Relaxed structures from a DFT study of these cases:
- a regular Si-Si bond with added H near the interface of SiO2 on relaxed Si0.25Ge0.75(001)
- a regular Si-Si bond near the interface of SiO2 on relaxed Si0.25Ge0.75(001)

They can include metastable forms and reference structures, such as a clean host or a free molecule. Learned potentials proposed many of the starting structures, and made any amorphous part.

A periodic cell (Ge70H5O72Si66, charge -1), relaxed in r2SCAN:
213
Lattice="11.2212 0 0 0 11.2212 0 0.0683 0.5976 30.4881" pbc="T T T"
O 10.347 5.841 0.179
O 11.047 0.344 0.349
O 3.437 0.014 0.406
Ge 1.599 7.305 0.403
Ge 6.589 1.169 0.523
Si 4.746 4.923 0.737
Si 6.48 6.59 0.657
O 5.13 9.383 0.695
Si 0.871 1.514 0.849
Si 9.507 4.612 0.849
Si 10.046 10.332 0.787
Si 2.663 0.397 1.841
Ge 5.588 2.977 1.9
Ge 2.813 5.796 1.9
Si 5.683 8.368 1.877
Ge 0.059 8.598 1.91
Ge 8.265 0.127 1.998
Ge 10.933 3.117 2.068
Ge 8.093 5.811 2.231
Ge 4.104 1.631 3.319
Ge 1.357 4.41 3.349
Ge 1.493 10.007 3.305
Ge 4.107 7.29 3.368
Ge 9.745 7.252 3.354
Ge 6.955 9.819 3.364
Ge 9.61 1.611 3.461
Ge 6.919 4.226 3.57
Ge 5.505 0.107 4.697
Ge 11.164 0.151 4.707
Si 2.748 3.013 4.759
Ge 5.459 5.762 4.784
Ge 11.134 5.794 4.763
Si 2.764 8.638 4.814
Si 8.414 8.606 4.817
Si 8.341 2.947 4.958
Ge 1.358 1.588 6.121
Ge 6.981 7.167 6.133
Ge 6.914 1.506 6.191
Si 4.094 4.374 6.181
Si 9.769 4.375 6.191
Ge 1.337 7.226 6.153
Si 4.143 9.987 6.166
Si 9.78 9.989 6.159
Ge 5.562 8.602 7.535
Ge 2.771 0.169 7.556
Ge 5.513 2.974 7.56
Ge 11.177 2.986 7.558
Ge 2.731 5.783 7.564
Ge 8.377 5.765 7.574
Ge 11.149 8.611 7.582
Ge 8.387 11.353 7.571
Ge 4.136 1.588 9.02
Ge 9.774 1.576 8.989
Ge 6.981 4.338 8.993
Ge 1.367 4.36 9.007
Ge 4.153 7.201 8.972
Ge 9.745 7.199 9.015
Ge 1.385 9.976 9.007
Ge 6.987 9.957 8.998
Si 2.783 3.007 10.409
Si 8.411 2.973 10.385
Ge 11.152 5.748 10.407
Ge 5.545 5.761 10.38
Si 2.798 8.592 10.397
Si 8.364 8.595 10.406
Ge 5.578 11.385 10.407
Ge 11.183 11.382 10.419
Si 9.752 9.965 11.748
Ge 1.409 1.614 11.802
Ge 7.031 1.603 11.798
Si 9.767 4.329 11.782
Si 4.159 4.374 11.779
Ge 1.399 7.159 11.766
Ge 6.967 7.185 11.777
Si 4.186 9.966 11.763
Ge 8.373 5.728 13.144
Ge 11.136 8.554 13.098
Ge 11.198 3.013 13.223
Ge 5.611 3.063 13.174
Ge 2.785 5.725 13.219
Ge 5.538 8.579 13.199
Ge 2.862 11.396 13.158
Ge 8.439 11.372 13.196
Ge 1.357 9.966 14.43
Ge 4.302 1.61 14.594
Ge 9.811 1.602 14.646
Ge 9.792 7.085 14.552
Ge 7.043 9.922 14.589
Ge 1.413 4.34 14.734
Ge 6.965 4.469 14.696
Ge 4.112 7.189 14.655
Si 8.476 8.528 15.933
Si 2.639 8.605 15.924
Si 8.406 3.031 15.994
Ge 0.061 11.357 15.977
Ge 5.731 11.374 16.018
Si 2.854 2.881 16.067
Ge 11.212 5.821 16.131
Ge 5.553 5.938 16.173
Si 10.291 9.497 17.096
Ge 3.745 10.372 17.056
Si 2.021 0.871 17.161
Si 0.817 7.83 17.251
Si 7.222 1.55 17.35
Si 4.267 4.295 17.393
Ge 9.893 4.213 17.494
Si 7.065 7.403 17.475
H 10.921 3.169 17.963
O 8.456 0.901 18.264
O 7.768 6.295 18.431
O 3.341 5.075 18.549
O 6.523 8.562 18.526
H 3.951 10.002 18.524
Si 5.56 2.668 18.551
O 9.861 9.889 18.643
O 1.862 0.833 18.826
O 1.027 7.704 18.898
O 4.38 1.605 18.985
Si 8.909 5.503 19.256
Si 9.041 11.082 19.361
O 0.943 5.226 19.698
Si 2.957 1.59 19.754
Si 2.433 4.635 19.818
O 9.982 6.592 19.826
O 2.329 3.053 19.928
O 6.205 3.211 19.936
Si 0.365 6.712 19.994
Si 6.706 9.193 20.012
O 7.73 10.439 20.069
O 10.063 0.59 20.407
O 8.186 4.809 20.539
O 5.264 9.713 20.568
Si 6.73 4.276 21.013
O 5.644 5.473 21.079
O 7.25 8.072 21.068
O 3.243 0.98 21.206
O 3.043 5.151 21.212
O 4.023 7.538 21.339
O 0.755 7.196 21.48
Si 4.285 6.001 21.76
Si 4.49 9.009 21.816
Si 10.623 11.436 21.893
O 10.123 9.915 22.112
O 1.004 11.446 22.201
O 3.204 9.848 22.295
O 6.84 3.492 22.405
Si 2.614 11.361 22.424
Si 7.043 8.036 22.681
O 9.911 1.21 22.934
O 5.619 8.786 22.986
Si 0.625 6.94 23.07
O 7.051 6.505 23.186
O 11.211 5.493 23.386
O 4.303 5.834 23.369
O 8.226 8.771 23.473
Si 9.776 9.177 23.501
O 10.813 7.984 23.713
O 3.135 0.707 23.847
O 2.055 7.106 23.8
Si 6.632 3.06 23.944
O 9.816 3.498 24.086
Si 9.37 1.976 24.243
O 5.244 2.273 24.152
O 7.761 1.967 24.321
Si 3.298 6.373 24.529
Si 10.262 4.949 24.58
Si 7.347 5.937 24.686
O 9.961 10.165 24.727
O 6.74 4.432 24.818
O 8.958 5.88 24.839
Si 4.097 1.444 24.936
O 2.78 5.123 25.396
O 4.076 7.423 25.469
O 9.942 1.332 25.613
O 3.195 2.552 25.677
O 6.673 6.995 25.719
O 11.131 4.835 25.931
Si 10.408 11.048 25.969
O 4.722 11.639 26.041
O 0.796 11.01 26.162
Si 3.242 3.973 26.426
Si 5.353 7.618 26.458
O 5.422 9.201 26.835
O 4.684 4.323 27.04
Si 4.576 10.535 27.249
O 2.996 10.163 27.337
O 9.729 10.417 27.292
O 9.099 4.55 27.513
Si 10.711 4.557 27.469
Si 1.643 11.007 27.55
O 2.289 3.902 27.712
O 5.15 6.774 27.82
O 1.979 1.3 27.969
O 11.149 3.072 27.973
Si 5.21 5.218 28.287
Si 1.444 2.744 28.44
O 0.178 5.712 28.381
O 6.677 4.612 28.53
O 8.271 6.728 28.564
O 10.564 8.175 28.567
Si 10.421 9.775 28.612
Si 8.183 5.126 28.714
O 0.727 10.337 28.694
O 5.004 11.098 28.725
H 7.75 7.209 29.254
Si 11.277 6.972 29.406
O 4.372 5.092 29.664
H 7.354 2.287 29.759
O 9.557 10.278 29.875
O 1.583 2.861 30.03
O 8.77 4.492 30.101
H 2.707 8.896 30.36
Si 4.981 11.353 30.362

A periodic cell (Ge70H5O72Si66, net moment 1 μB), relaxed in r2SCAN:
213
Lattice="11.2212 0 0 0 11.2212 0 0.0683 0.5976 30.4881" pbc="T T T"
O 10.594 5.573 0.092
O 11.137 0.303 0.377
O 3.591 11.142 0.43
Ge 6.691 1.163 0.485
Ge 1.662 7.418 0.481
O 5.376 9.312 0.451
Si 3.918 4.02 0.675
Si 6.965 6.573 0.735
Si 0.984 1.474 0.802
H 5.803 5.635 0.751
Si 10.085 10.356 0.842
Si 9.68 4.502 0.905
Si 5.93 8.432 1.722
Si 2.783 0.389 1.814
Ge 5.64 2.899 1.893
Ge 2.825 5.78 1.883
Ge 8.35 0.193 2.031
Ge 0.116 8.646 1.972
Ge 11.081 3.032 2.104
Ge 8.424 5.777 2.367
Ge 4.324 7.236 3.216
Ge 1.603 10.034 3.306
Ge 4.196 1.575 3.355
Ge 1.418 4.414 3.389
Ge 7.056 9.853 3.351
Ge 9.72 1.605 3.505
Ge 6.997 4.229 3.517
Ge 9.924 7.292 3.482
Ge 0.044 0.139 4.74
Si 2.937 8.605 4.709
Ge 5.592 11.302 4.731
Si 2.835 3.001 4.756
Ge 5.569 5.751 4.765
Si 8.487 8.623 4.836
Si 8.415 2.957 4.943
Ge 0.032 5.784 4.851
Ge 1.442 1.593 6.134
Ge 1.506 7.23 6.136
Ge 7.062 7.167 6.136
Ge 7.009 1.504 6.189
Si 4.186 4.365 6.164
Si 9.83 4.373 6.213
Si 4.228 9.948 6.16
Si 9.868 9.99 6.176
Ge 5.636 8.584 7.545
Ge 2.846 11.368 7.543
Ge 0.023 2.978 7.565
Ge 5.595 2.966 7.552
Ge 2.841 5.772 7.57
Ge 8.446 5.764 7.586
Ge 0.043 8.6 7.56
Ge 8.474 11.358 7.582
Ge 4.207 1.576 9.003
Ge 9.848 1.576 9.003
Ge 7.045 4.335 8.996
Ge 1.439 4.361 8.996
Ge 4.234 7.191 8.99
Ge 9.836 7.197 8.998
Ge 1.457 9.975 9.009
Ge 7.058 9.956 8.992
Si 2.844 2.993 10.392
Si 8.471 2.97 10.387
Ge 5.613 5.75 10.392
Ge 11.217 5.739 10.4
Si 2.861 8.584 10.395
Si 8.439 8.59 10.388
Ge 0.028 11.374 10.423
Ge 5.64 11.376 10.4
Si 9.808 9.96 11.744
Ge 1.467 1.613 11.799
Ge 7.084 1.597 11.79
Si 9.822 4.329 11.78
Si 4.21 4.362 11.771
Ge 1.452 7.154 11.757
Ge 7.037 7.183 11.77
Si 4.242 9.963 11.758
Ge 8.426 5.724 13.147
Ge 11.182 8.541 13.089
Ge 11.244 3.008 13.219
Ge 5.656 3.051 13.163
Ge 2.824 5.713 13.205
Ge 5.591 8.572 13.188
Ge 2.91 11.388 13.153
Ge 8.484 11.365 13.185
Ge 1.392 9.959 14.417
Ge 4.341 1.607 14.584
Ge 9.843 1.601 14.636
Ge 9.837 7.087 14.556
Ge 4.141 7.186 14.632
Ge 7.086 9.92 14.581
Ge 1.448 4.341 14.732
Ge 6.999 4.46 14.683
Si 8.509 8.526 15.932
Si 2.666 8.596 15.915
Si 8.43 3.02 15.988
Ge 0.085 11.347 15.954
Ge 5.757 11.364 16.001
Si 2.885 2.873 16.052
Ge 11.243 5.817 16.139
Ge 5.564 5.92 16.143
Ge 3.77 10.368 17.034
Si 2.042 0.86 17.129
Si 10.312 9.51 17.108
Si 7.216 1.549 17.339
Si 0.839 7.836 17.256
Si 4.266 4.302 17.391
Si 7.06 7.387 17.428
Ge 9.905 4.208 17.492
H 10.926 3.165 17.974
O 8.419 0.895 18.282
O 7.741 6.272 18.389
Si 5.556 2.671 18.546
O 3.302 5.085 18.515
O 6.493 8.546 18.464
H 3.971 10.01 18.503
O 9.895 9.933 18.649
O 1.864 0.807 18.79
O 1.036 7.717 18.906
O 4.369 1.618 18.984
Si 8.89 5.511 19.23
Si 9.011 11.078 19.375
Si 2.93 1.593 19.725
O 0.897 5.237 19.674
Si 2.384 4.632 19.774
O 9.95 6.628 19.767
O 2.273 3.048 19.855
O 6.249 3.171 19.924
Si 0.33 6.725 19.976
Si 6.658 9.153 19.959
O 7.714 10.371 20.048
O 9.975 0.616 20.456
O 8.167 4.844 20.528
O 5.215 9.69 20.5
Si 6.726 4.265 20.995
O 7.145 7.995 21.006
O 5.586 5.412 21.052
O 3.191 1 21.189
O 2.988 5.12 21.18
O 3.979 7.505 21.279
O 0.663 7.196 21.481
Si 4.232 5.971 21.719
Si 4.426 8.989 21.741
Si 10.562 11.468 21.932
O 3.133 9.827 22.204
O 10.032 9.963 22.166
O 0.951 11.437 22.174
O 6.881 3.497 22.394
Si 2.559 11.34 22.375
Si 6.934 7.977 22.617
O 5.543 8.783 22.927
O 9.928 1.258 23.015
Si 0.509 6.938 23.066
O 6.873 6.465 23.174
O 4.23 5.827 23.331
O 11.006 5.525 23.365
O 8.157 8.642 23.384
Si 9.66 9.157 23.503
O 10.781 8.044 23.743
O 3.089 0.648 23.812
O 1.941 7.007 23.793
Si 6.59 3.036 23.908
O 5.212 2.21 24.028
Si 9.351 1.967 24.343
O 9.85 3.48 24.334
O 7.737 1.992 24.356
Si 3.208 6.307 24.494
Si 10.13 5.019 24.627
Si 7.162 5.911 24.674
O 6.58 4.398 24.807
O 8.765 5.858 24.838
O 9.625 10.104 24.778
Si 4.097 1.381 24.853
O 2.777 5.014 25.345
O 3.924 7.384 25.46
O 9.859 1.245 25.703
O 3.23 2.454 25.683
O 6.507 6.954 25.742
O 4.772 11.579 25.929
O 10.977 5.165 25.988
Si 10.228 10.92 25.994
O 0.618 10.733 26.091
Si 3.241 3.89 26.398
Si 5.179 7.589 26.461
O 5.241 9.162 26.857
O 4.682 4.248 27.04
Si 4.52 10.583 27.197
O 2.914 10.415 27.348
O 9.586 10.331 27.36
Si 1.432 11.01 27.471
O 2.216 3.832 27.622
Si 10.724 5.067 27.572
O 1.338 1.371 27.737
O 4.97 6.752 27.835
O 9.208 5.536 27.924
O 10.947 3.539 28.103
Si 1.179 2.847 28.345
Si 5.182 5.197 28.252
O 0.577 6.076 28.263
O 6.74 4.845 28.482
O 5.039 11.174 28.634
Si 10.312 9.76 28.689
O 0.649 10.245 28.667
O 10.366 8.157 28.82
Si 8.089 5.483 29.09
Si 0.191 7.085 29.475
O 4.331 4.931 29.594
H 7.451 2.337 29.744
O 7.72 6.956 29.714
O 1.539 2.794 29.91
O 9.506 10.363 29.947
O 8.669 4.521 30.282
Si 5.109 11.35 30.268
H 2.774 9.02 30.483

A periodic cell (Ge70H5O72Si66, charge +1), relaxed in r2SCAN:
213
Lattice="11.2212 0 0 0 11.2212 0 0.0683 0.5976 30.4881" pbc="T T T"
O 10.554 5.56 0.078
O 11.109 0.351 0.326
O 3.501 0.053 0.363
Ge 1.639 7.441 0.424
Ge 6.654 1.186 0.486
Si 6.746 6.157 0.647
Si 4.735 4.784 0.666
O 5.155 9.41 0.675
Si 0.936 1.521 0.802
Si 10.076 10.387 0.795
Si 9.647 4.47 0.867
H 6.545 7.698 0.941
Si 2.729 0.427 1.8
Ge 2.864 5.825 1.813
Ge 5.664 2.949 1.922
Ge 0.103 8.671 1.929
Ge 8.349 0.229 2.001
Si 5.679 8.647 2.006
Ge 11.046 3.055 2.122
Ge 8.338 5.74 2.317
Ge 4.151 1.633 3.322
Ge 1.447 4.429 3.333
Ge 4.234 7.203 3.317
Ge 1.583 10.044 3.293
Ge 9.864 7.312 3.396
Ge 7.093 9.958 3.422
Ge 9.707 1.613 3.524
Ge 7.006 4.205 3.583
Ge 0.039 0.149 4.741
Ge 5.559 0.166 4.744
Si 2.819 3.032 4.76
Ge 5.58 5.748 4.814
Ge 0.019 5.816 4.77
Si 2.89 8.647 4.753
Si 8.487 8.624 4.843
Si 8.432 2.96 4.99
Ge 1.43 1.613 6.133
Ge 1.459 7.242 6.135
Ge 6.999 1.535 6.227
Si 4.165 4.378 6.186
Si 9.857 4.403 6.2
Ge 7.059 7.192 6.157
Si 4.222 9.988 6.164
Si 9.865 9.999 6.181
Ge 2.835 0.174 7.552
Ge 0.023 3.002 7.57
Ge 5.58 2.991 7.581
Ge 2.812 5.791 7.571
Ge 8.459 5.781 7.585
Ge 0.026 8.615 7.577
Ge 5.628 8.614 7.552
Ge 8.463 11.361 7.59
Ge 4.199 1.589 9.021
Ge 9.841 1.592 8.999
Ge 1.433 4.373 9.011
Ge 7.05 4.357 9.001
Ge 4.218 7.211 8.983
Ge 9.829 7.21 9.015
Ge 1.451 9.991 9.013
Ge 7.052 9.969 9.008
Si 2.838 3.007 10.405
Si 8.467 2.982 10.389
Ge 5.606 5.771 10.388
Ge 11.213 5.751 10.412
Si 2.854 8.599 10.399
Si 8.431 8.6 10.401
Ge 5.636 11.39 10.413
Ge 11.242 11.392 10.424
Si 9.805 9.973 11.747
Ge 1.462 1.623 11.807
Ge 7.083 1.611 11.798
Si 9.818 4.337 11.786
Si 4.211 4.377 11.773
Ge 1.452 7.167 11.765
Ge 7.028 7.194 11.778
Si 4.237 9.972 11.765
Ge 8.419 5.731 13.148
Ge 11.18 8.553 13.092
Ge 11.24 3.017 13.225
Ge 5.655 3.064 13.167
Ge 2.825 5.723 13.211
Ge 5.586 8.581 13.196
Ge 2.906 11.397 13.157
Ge 8.484 11.374 13.192
Ge 1.392 9.966 14.421
Ge 4.342 1.613 14.585
Ge 9.844 1.607 14.643
Ge 9.836 7.09 14.553
Ge 4.144 7.19 14.641
Ge 7.086 9.924 14.584
Ge 1.45 4.346 14.735
Ge 7 4.468 14.69
Si 8.51 8.526 15.93
Si 2.667 8.601 15.914
Si 8.432 3.028 15.991
Ge 0.085 11.351 15.959
Ge 5.76 11.37 16
Si 2.887 2.875 16.054
Ge 11.241 5.819 16.137
Ge 5.568 5.923 16.152
Ge 3.775 10.371 17.033
Si 2.045 0.86 17.132
Si 10.313 9.509 17.105
Si 7.226 1.55 17.338
Si 0.841 7.837 17.25
Si 4.275 4.296 17.394
Si 7.07 7.387 17.437
Ge 9.908 4.21 17.497
H 10.932 3.164 17.962
O 8.441 0.899 18.267
O 7.75 6.275 18.401
Si 5.562 2.661 18.548
O 3.314 5.078 18.516
O 6.505 8.555 18.46
H 3.981 10.009 18.5
O 9.892 9.924 18.645
O 1.87 0.799 18.791
O 1.036 7.711 18.896
O 4.374 1.607 18.982
Si 8.894 5.507 19.245
Si 9.022 11.082 19.368
Si 2.938 1.584 19.728
O 0.907 5.227 19.66
Si 2.393 4.622 19.773
O 9.96 6.617 19.783
O 2.282 3.039 19.854
O 6.256 3.162 19.923
Si 0.343 6.715 19.97
Si 6.669 9.167 19.955
O 7.713 10.394 20.038
O 9.995 0.609 20.447
O 8.173 4.829 20.538
O 5.223 9.691 20.497
Si 6.725 4.257 20.996
O 5.597 5.416 21.03
O 7.173 8.015 20.999
O 3.199 0.991 21.192
O 2.995 5.11 21.18
O 3.984 7.498 21.256
O 0.702 7.182 21.47
Si 4.242 5.968 21.701
Si 4.431 8.977 21.729
Si 10.574 11.45 21.923
O 10.059 9.936 22.141
O 3.133 9.807 22.19
O 0.96 11.436 22.189
O 6.836 3.488 22.4
Si 2.57 11.322 22.374
Si 6.955 7.986 22.607
O 5.546 8.762 22.918
O 9.908 1.223 23.004
Si 0.535 6.911 23.049
O 6.926 6.463 23.141
O 11.052 5.485 23.338
O 4.256 5.827 23.314
O 8.159 8.676 23.393
Si 9.683 9.139 23.483
O 10.772 7.992 23.715
O 3.123 0.604 23.814
O 1.957 6.994 23.8
Si 6.578 3.041 23.924
O 5.198 2.229 24.109
O 7.728 1.99 24.349
Si 9.34 1.951 24.323
O 9.854 3.459 24.3
Si 3.227 6.281 24.48
Si 10.165 4.99 24.593
Si 7.21 5.917 24.643
O 6.606 4.416 24.807
O 8.813 5.848 24.819
O 9.72 10.086 24.758
Si 4.085 1.35 24.882
O 2.797 4.97 25.31
O 3.946 7.336 25.47
O 9.844 1.24 25.692
O 3.155 2.387 25.697
O 6.561 6.985 25.693
O 11.023 5.115 25.956
Si 10.253 10.928 25.983
O 4.756 11.554 25.979
O 0.644 10.801 26.134
Si 3.213 3.841 26.372
Si 5.222 7.555 26.436
O 5.235 9.117 26.89
O 4.667 4.142 27.014
Si 4.515 10.538 27.23
O 9.586 10.316 27.332
O 2.912 10.38 27.413
Si 10.762 5.035 27.534
Si 1.443 11.009 27.529
O 2.211 3.844 27.62
O 5.08 6.653 27.782
O 1.397 1.355 27.883
O 9.237 5.497 27.871
O 10.967 3.522 28.111
Si 5.26 5.088 28.168
O 0.566 6.082 28.244
O 6.809 4.622 28.311
Si 1.209 2.863 28.393
Si 10.282 9.75 28.672
O 0.626 10.208 28.683
O 5.05 11.092 28.692
O 10.301 8.145 28.837
Si 8.102 5.296 28.986
Si 0.146 7.073 29.455
O 4.521 4.901 29.604
H 7.398 2.309 29.717
O 7.552 6.696 29.662
O 9.475 10.383 29.921
O 1.546 2.902 29.968
O 8.712 4.403 30.216
Si 5.032 11.395 30.3
H 2.732 9.041 30.387

A periodic cell (Ge70H5O72Si66, charge +1), relaxed in r2SCAN:
213
Lattice="11.2212 0 0 0 11.2212 0 0.0683 0.5976 30.4881" pbc="T T T"
H 2.716 8.47 0.037
O 10.638 5.538 0.081
O 11.132 0.328 0.334
O 5.373 9.278 0.432
O 3.591 11.116 0.443
Ge 6.697 1.136 0.498
Ge 1.613 7.514 0.475
Si 5.082 4.66 0.595
Si 6.758 6.401 0.67
Si 0.978 1.484 0.797
Si 9.659 4.487 0.845
Si 10.076 10.39 0.813
H 3.662 5.107 1.13
Si 5.88 8.358 1.689
Si 2.76 0.37 1.806
Ge 8.344 0.168 2.037
Ge 5.724 2.853 1.982
Ge 0.066 8.691 1.993
Ge 11.018 3.006 2.09
Ge 2.596 6.034 2.132
Ge 8.347 5.743 2.29
Ge 4.141 1.591 3.342
Ge 4.327 7.287 3.313
Ge 7.032 9.808 3.32
Ge 1.582 10.046 3.329
Ge 1.343 4.35 3.416
Ge 9.847 7.278 3.43
Ge 9.694 1.583 3.53
Ge 7.036 4.208 3.585
Ge 5.575 11.303 4.696
Ge 0.03 0.141 4.763
Si 2.817 2.999 4.783
Ge 5.571 5.731 4.802
Ge 11.198 5.804 4.837
Si 2.904 8.64 4.765
Si 8.458 8.611 4.833
Si 8.434 2.942 4.999
Ge 1.47 7.228 6.143
Ge 6.987 1.488 6.194
Ge 1.423 1.591 6.159
Si 4.166 4.362 6.186
Si 9.833 4.373 6.244
Ge 7.053 7.167 6.159
Si 4.226 9.979 6.179
Si 9.845 9.977 6.177
Ge 2.837 0.156 7.566
Ge 0.021 2.983 7.595
Ge 5.579 2.954 7.562
Ge 2.816 5.774 7.578
Ge 8.437 5.764 7.606
Ge 0.017 8.598 7.573
Ge 5.625 8.593 7.556
Ge 8.456 11.345 7.587
Ge 4.198 1.578 9.027
Ge 9.831 1.571 9.007
Ge 7.032 4.327 9.003
Ge 1.433 4.362 9.02
Ge 4.217 7.196 8.991
Ge 9.825 7.195 9.018
Ge 1.442 9.972 9.015
Ge 7.048 9.953 9.009
Si 2.838 2.995 10.411
Si 8.459 2.966 10.393
Ge 11.209 5.74 10.416
Ge 5.599 5.751 10.392
Si 2.848 8.584 10.402
Si 8.428 8.589 10.402
Ge 5.633 11.376 10.415
Ge 11.237 11.375 10.428
Ge 1.457 1.611 11.807
Ge 7.077 1.597 11.802
Si 9.812 4.325 11.786
Si 4.204 4.364 11.781
Ge 1.445 7.155 11.769
Ge 7.024 7.18 11.775
Si 4.231 9.96 11.764
Si 9.8 9.959 11.751
Ge 8.416 5.723 13.149
Ge 11.175 8.542 13.096
Ge 11.236 3.007 13.223
Ge 5.651 3.053 13.17
Ge 2.819 5.713 13.213
Ge 5.583 8.57 13.193
Ge 2.903 11.387 13.158
Ge 8.479 11.364 13.193
Ge 1.387 9.958 14.421
Ge 4.337 1.604 14.586
Ge 9.838 1.599 14.64
Ge 9.83 7.084 14.556
Ge 4.138 7.184 14.639
Ge 7.08 9.916 14.584
Ge 1.443 4.339 14.734
Ge 6.995 4.461 14.688
Si 8.507 8.524 15.932
Si 2.663 8.596 15.913
Si 8.428 3.023 15.987
Ge 0.08 11.346 15.955
Ge 5.755 11.363 16.003
Si 2.881 2.87 16.05
Ge 11.237 5.814 16.136
Ge 5.563 5.92 16.147
Ge 3.769 10.366 17.033
Si 2.039 0.856 17.127
Si 10.309 9.509 17.11
Si 0.836 7.834 17.248
Si 7.221 1.549 17.337
Si 4.268 4.295 17.386
Si 7.062 7.387 17.432
Ge 9.905 4.205 17.492
H 10.928 3.159 17.962
O 8.436 0.902 18.269
O 7.742 6.272 18.391
Si 5.556 2.664 18.541
O 3.306 5.079 18.507
O 6.497 8.554 18.456
H 3.97 10.006 18.501
O 9.896 9.936 18.65
O 1.862 0.799 18.785
O 1.038 7.708 18.894
O 4.369 1.607 18.967
Si 8.891 5.507 19.231
Si 9.017 11.088 19.373
Si 2.934 1.584 19.717
O 0.901 5.224 19.657
O 2.279 3.039 19.847
Si 2.388 4.622 19.766
O 9.955 6.619 19.766
O 6.24 3.17 19.919
Si 0.337 6.713 19.963
Si 6.663 9.167 19.951
O 7.709 10.393 20.035
O 9.978 0.626 20.457
O 8.17 4.83 20.524
O 5.218 9.692 20.494
Si 6.722 4.265 20.986
O 5.596 5.426 21.03
O 7.168 8.015 20.994
O 3.201 0.987 21.178
O 2.995 5.109 21.171
O 3.973 7.503 21.25
O 0.688 7.179 21.465
Si 4.236 5.972 21.695
Si 4.425 8.98 21.725
Si 10.568 11.473 21.931
O 3.129 9.813 22.191
O 10.049 9.961 22.153
O 0.957 11.447 22.174
O 6.853 3.498 22.389
Si 2.565 11.329 22.362
Si 6.95 7.989 22.602
O 5.54 8.76 22.912
O 9.929 1.254 23.022
Si 0.515 6.91 23.043
O 6.934 6.468 23.143
O 11.018 5.492 23.334
O 4.248 5.833 23.308
O 8.15 8.687 23.386
Si 9.673 9.149 23.485
O 10.764 8.002 23.707
O 3.111 0.627 23.797
O 1.937 6.979 23.794
Si 6.584 3.053 23.91
O 5.202 2.239 24.073
O 7.735 2.01 24.346
Si 9.347 1.966 24.347
O 9.876 3.469 24.377
Si 3.224 6.299 24.474
Si 10.165 5.013 24.62
Si 7.204 5.926 24.648
O 6.6 4.425 24.795
O 9.701 10.081 24.77
Si 4.089 1.367 24.853
O 8.804 5.856 24.852
O 2.829 5.002 25.342
O 3.934 7.392 25.428
O 9.825 1.232 25.713
O 3.174 2.409 25.681
O 6.54 6.993 25.691
O 4.766 11.565 25.933
O 11.057 5.192 25.958
Si 10.243 10.922 25.992
O 0.637 10.8 26.125
Si 3.264 3.852 26.374
Si 5.198 7.585 26.416
O 5.229 9.141 26.882
O 4.741 4.13 26.978
Si 4.521 10.574 27.202
O 9.594 10.304 27.346
O 2.917 10.424 27.391
Si 10.834 5.126 27.543
Si 1.442 11.037 27.511
O 2.294 3.848 27.649
O 5.013 6.665 27.749
O 1.368 1.388 27.842
O 9.344 5.657 27.915
O 11.024 3.608 28.116
Si 5.345 5.116 28.09
O 6.928 4.8 28.168
O 0.674 6.146 28.249
Si 1.24 2.891 28.387
O 5.056 11.171 28.638
Si 10.306 9.761 28.686
O 0.646 10.236 28.682
O 10.347 8.16 28.871
Si 8.149 5.474 28.972
Si 0.199 7.093 29.475
O 4.731 4.822 29.57
O 7.578 6.857 29.664
H 7.438 2.349 29.766
O 9.491 10.385 29.933
O 1.58 2.874 29.964
O 8.689 4.508 30.182
Si 5.106 11.33 30.267
